When a neutral V-on-Ti antisite in TiV2Sn (space group P42/mmc) (32-atom cell) is calculated with HSE, the N(E) within ~0.4 eV of E_F is 0.862 states/eV per atom.
We ran GGA-PBEsol on Sn₂Ga₃RhY₃ (space group P6̄2m) (remark: without LO-TO splitting) and found that its highest-frequency Γ mode without LO–TO splitting is 202 cm⁻¹.
When the (11-20) surface of RuIr3 (space group R-3m) (6.7 Å film) is calculated with GGA-PBEsol, the surface energy is 3.38 J/m².
When the (100) Al₃Ga₂P₅ surface (space group C2) (4.3 Å thick) is calculated with HSE03, the ionization potential is 5.98 eV.
We ran HSE on the (001) SnRbCl₂I surface (space group P2₁/m) (8.2 Å thick) and found that its calculated band gap is 3.03 eV.
We ran r2SCAN+SOC on Ir_Ru in Rh₂RuTa (space group P4/mmm) (1 of 8 replaced) (remark: doubtful: it includes the strain energy of another functional's geometry) and found that its ΔE_sub is -0.75 eV.
We ran EV93 on the (010) Al₃In₂P₃As₂ surface (space group Imm2) (8.1 Å thick) and found that its ionization potential is 4.86 eV.
We ran PET-OMAD-S (machine-learned potential) on the (110) surface of TaRuAu (space group I4mm) (11.7 Å film) and found that its surface energy is 1.93 J/m².
When Au_Ge in Fe₁₃Ge₃ (space group Pm3̄m) (1 of 6 replaced) is calculated with GGA-PBEsol, the ΔE_sub is 1.72 eV.
We ran r²SCAN on Ti₃Zr₅O₄ (space group Cm) and found that its heat of formation is -1.92 eV per atom.
When As_S in SiSSe (space group P1̄) (1 of 12 replaced) is calculated with HSE06+D3(BJ) (remark: doubtful), the calculated largest energy gap near the Fermi level is 1.679 eV.
We ran optB88-vdW on Ni₄NbTaZr₂Ge₈ (space group I4mm) (remark: doubtful: it includes the strain energy of another functional's geometry) and found that its heat of formation is -0.41 eV per atom.